Simulation summary

reconstructed m-HfO₂(001) (initially bare) with 0.9 per nm² of O→2 F substitutions, recoil ejection of HfF from the surface, E_kick = 23.85 eV away from the surface along its normal, on HfF as a whole incl. bridging ligands, single run, 6 Hf-O and 1 F-Hf anchoring bonds, Hf 1.42 Å below the topmost atom, 1.06 nm² cell, 0 K, fragment tracked as kicked atoms with attached ligands, dissociated ones removed by r2SCAN molecular dynamics → E_⊥ of the departing fragment at 100.01 fs 5.83 eV, E_⊥ of the departing fragment at 122.41 fs 4.09 eV, E_⊥ of the departing fragment at 149.62 fs 3.34 eV, E_⊥ of the departing fragment at 179.3 fs 2.40 eV, E_⊥ of the departing fragment at 211.15 fs 1.87 eV, E_⊥ of the departing fragment at 259.93 fs 0.96 eV
initially bare Cu(111), then modified (added H: 13.7 per nm²), recoil ejection of CuH from the surface, kick along the outward normal to the group CuH as a whole with ligands that it shared with its neighbours, which has 9 Cu-Cu, 2 Cu-H and 2 H-Cu bonds to the surface and whose Cu lies 0.79 Å below the highest atom, 0.66 nm² cell at 0 K, one trajectory after a recoil of 5.716 eV, the departing fragment being the kicked atoms with any ligands that hung on them, less any that have broken away by r2SCAN molecular dynamics → E_⊥ of the departing fragment at 132.57 fs 0.50 eV, E_⊥ of the departing fragment at 180.97 fs 0.27 eV